Simulation summary

r²SCAN predicts that FrRbSe4 in C2/m (remark: doubtful: it relaxed to a cell whose proportions differ from the given one's by over 8%) has an electronic DOS in a window of about ±0.4 eV centered on the Fermi energy of 0.498 states/eV per atom.
MS-PBEl predicts that Hf4NbWAl6 in C2/m has an electronic DOS in a window of about ±0.4 eV centered on the Fermi energy of 0.593 states/eV per atom.
OFR2 predicts that Pt8AgAu in P2/m has an electronic DOS in a window of about ±0.4 eV centered on the Fermi energy of 1.214 states/eV per atom and a mixing enthalpy with respect to R-3m Pt4Ag and R-3m Pt4Au of -6.717 meV atom⁻¹.
HSE06 gives LaYCoNiSe6 in R3 an electronic DOS in a window of about ±0.4 eV centered on the Fermi energy of 0.349 states/eV per atom, a frequency of the highest optical mode at Γ in the computed cell of 228.2 cm⁻¹ and a mixing enthalpy with respect to R-3 La2CoNiSe6 and R-3 Y2CoNiSe6 of 8.861 meV atom⁻¹.
HSE06 predicts that Hf2TiPt9 in P-3m1 (-0.75% biaxial strain in the (0001) plane) has an electronic DOS in a window of about ±0.4 eV centered on the Fermi energy of 0.281 states/eV per atom, an E_strain of 2.781 meV atom⁻¹ and a mean biaxial stress (tension positive) of -3.850 GPa.
r²SCAN predicts that Mg4Mn4SiGe3 in I4mm has an electronic DOS in a window of about ±0.4 eV centered on the Fermi energy of 0.484 states/eV per atom, a spin polarisation near the Fermi level of -11.41 %, a frequency of the highest optical mode at Γ in the computed cell of 309.7 cm⁻¹, a largest on-site spin moment of 3.536 μB and a mixing enthalpy with respect to P4/nmm MgMnSi and P4/nmm MgMnGe of 3.438 meV atom⁻¹.
HISS gives Ga6Sb3SeS2 in C2/m an electronic DOS in a window of about ±0.4 eV centered on the Fermi energy of 0.289 states/eV per atom.
LDA gives CoPtCu10 in C2/m (at 6 GPa) an electronic DOS in a window of about ±0.4 eV centered on the Fermi energy of 0.589 states/eV per atom, a spin polarisation near the Fermi level of -40.41 % and a largest on-site spin moment of 1.094 μB.
r²SCAN gives Sn2Ge9Pb in P3m1 an electronic DOS in a window of about ±0.4 eV centered on the Fermi energy of 0.079 states/eV per atom.
LDA gives RuPdAl2 in P4/mmm an electronic DOS in a window of about ±0.4 eV centered on the Fermi energy of 0.255 states/eV per atom.
GGA-PBEsol gives ScTi2Fe3 in P4/mmm an electronic DOS in a window of about ±0.4 eV centered on the Fermi energy of 0.841 states/eV per atom.
HISS predicts that AlPt in Pmma has an electronic DOS in a window of about ±0.4 eV centered on the Fermi energy of 0.237 states/eV per atom.
GGA-PBEsol predicts that TiTaO4 in I41md has an electronic DOS in a window of about ±0.4 eV centered on the Fermi energy of 0.515 states/eV per atom, a spin polarisation near the Fermi level of 36.98 % and a largest on-site spin moment of 0.442 μB.
r²SCAN predicts that LuSc4 in I4/mmm has an electronic DOS in a window of about ±0.4 eV centered on the Fermi energy of 1.743 states/eV per atom, a G_VRH of 18.28 GPa, an E_VRH of 48.80 GPa, a frequency of the highest optical mode at Γ in the computed cell of 201.8 cm⁻¹, a Poisson's ratio νH in the Hill approximation of 0.335 and a speed of sound (longitudinal, polycrystalline) of 4.017 km s⁻¹.
HISS predicts that AuAgSn4 in P4/mmm has an electronic DOS in a window of about ±0.4 eV centered on the Fermi energy of 0.386 states/eV per atom.
LDA gives ordered Ta0.25Nb0.75S2 in C2/m an electronic DOS in a window of about ±0.4 eV centered on the Fermi energy of 0.480 states/eV per atom.
AM05+SOC predicts that Al2CoRh3Ni2 in Fmmm has an electronic DOS in a window of about ±0.4 eV centered on the Fermi energy of 1.105 states/eV per atom, a largest on-site spin moment of 1.230 μB and a magnitude of the largest atomic orbital magnetic moment of 0.051 μB.
HISS+SOC predicts that cubic ZrO has an electronic DOS in a window of about ±0.4 eV centered on the Fermi energy of 0.349 states/eV per atom and a frequency of the highest optical mode at Γ in the computed cell of 445.0 cm⁻¹.
rev-vdW-DF2 predicts that TaNbPt2Pd8 in C2/m has an electronic DOS in a window of about ±0.4 eV centered on the Fermi energy of 0.670 states/eV per atom.
r²SCAN gives Ca2Fe4B4ON in Cmmm an electronic DOS in a window of about ±0.4 eV centered on the Fermi energy of 0.378 states/eV per atom, a spin polarisation near the Fermi level of -20.10 % and a largest on-site spin moment of 1.752 μB.
AM05 predicts that Mg6NiPtPd4 in I4/mmm (+1.6% uniaxial strain along [001]) has an electronic DOS in a window of about ±0.4 eV centered on the Fermi energy of 0.305 states/eV per atom.
HSE06 gives ZrSnTaSe4Te2 in Cm an electronic DOS in a window of about ±0.4 eV centered on the Fermi energy of 0.204 states/eV per atom.
LDA gives MnRu in P4/mmm an electronic DOS in a window of about ±0.4 eV centered on the Fermi energy of 1.254 states/eV per atom and a largest on-site spin moment of 1.212 μB.
GGA-PBEsol predicts that Sc2Sb in P4/nmm has an electronic DOS in a window of about ±0.4 eV centered on the Fermi energy of 0.855 states/eV per atom.
LDA gives LaCeY6Ag4 in I4/mmm (remark: doubtful: the average over energy may be far from the value at the Fermi level itself, and can even change the other way) an electronic DOS in a window of about ±0.4 eV centered on the Fermi energy of 1.457 states/eV per atom.
r²SCAN+SOC gives V2CN in P3m1 an electronic DOS in a window of about ±0.4 eV centered on the Fermi energy of 0.672 states/eV per atom.
GGA-PBEsol predicts that CaMgAgLa in Imm2 has an electronic DOS in a window of about ±0.4 eV centered on the Fermi energy of 0.810 states/eV per atom, a frequency of the highest optical mode at Γ in the computed cell of 213.1 cm⁻¹ and a mixing enthalpy with respect to Fm-3m CaMg2La and Fm-3m CaAg2La of 40.30 meV atom⁻¹.
GGA-PBEsol gives Hf3MoZr2C2N4 in Amm2 an electronic DOS in a window of about ±0.4 eV centered on the Fermi energy of 0.374 states/eV per atom, a G_VRH of 167.2 GPa, an E_VRH of 416.3 GPa, a frequency of the highest optical mode at Γ in the computed cell of 636.4 cm⁻¹, a largest on-site spin moment of 0.283 μB and a Poisson's ratio νH in the Hill approximation of 0.244.
GGA-PBEsol predicts that Nb6Cu5Rh in C2/m has an electronic DOS in a window of about ±0.4 eV centered on the Fermi energy of 0.747 states/eV per atom, a frequency of the highest optical mode at Γ in the computed cell of 279.1 cm⁻¹ and a mixing enthalpy with respect to P2/m NbRh and P2/m NbCu of -5.131 meV atom⁻¹.
HISS gives Ag2P in Fm-3m an electronic DOS in a window of about ±0.4 eV centered on the Fermi energy of 0.375 states/eV per atom and a frequency of the highest optical mode at Γ in the computed cell of 244.9 cm⁻¹.
r²SCAN+D3(BJ) predicts that YCuSi in Cmcm has an electronic DOS in a window of about ±0.4 eV centered on the Fermi energy of 0.394 states/eV per atom.
HSE06 gives MgY2 in P4/mmm an electronic DOS in a window of about ±0.4 eV centered on the Fermi energy of 1.028 states/eV per atom.